Formula & System & Functional & Remark & Mean bond length ⟨r⟩ of the stretching bonds [Å] \\
\hline
low-cristobalite SiO$_2$(101) (NH$_2$ coverage: 4.9 nm⁻²) & band of the Si-N stretch of NH2 bonded to Si (one mode per cell) at the reacting site after the step N-H* + Hf(NEtMe)4 → N-Hf(NEtMe)3* + HNEtMe, A$_{cell}$ = 1.6 nm² & DFT (PBEsol) & one of several forms of this termination; the product may have lower forms & 1.696 \\